Crystal & System & Theory & Remark & Energy relative to 0.625 perovskite BaTiO3 + 0.375 perovskite NdAlO3 [meV per formula unit] \\
\hline
perovskite BaTiO3 with 3 Nd for Ba and 3 Al for Ti in 8 formula units & one quasi-random cell, stress-free & DFT-LDA & not checked against measurements & 201.1 \\